* chalcopyrite MgP2Si [I-42d], uniaxially strained by -0.8% along [001]: PBEsol mean electron mass 0.34 m_e